First-principles data

r2SCAN gives Mg_{W} in tungstic oxide (WO3) (Pbcn) (substituted fraction x = 1/8) (remark: doubtful: the run may have ended in a false, metastable or unconverged electronic or spin state) a M_tot per cell of 2 μB and a highest spin moment of any atom of 1.436 μB.
r2SCAN predicts that the (100) MgBeZn2O4 surface (I-42m) (6.6 Å thick) has an average nearest-neighbor distance ⟨dNN⟩ of 1.755 angstrom, an extent of the slab's atomic coordinates along the surface normal of 6.347 angstrom and a minimum distance between any two atoms of 1.582 angstrom.
HSE06 gives the (010) surface of ScAuSnS2Se (Cmcm) (14.0 Å film) a theoretical band gap of 1.7 eV.
HSE06 gives a neutral Ar interstitial in SrPtPoO6 (P312) (27-atom cell, from the pure elements) a defect formation energy of 2.8 eV.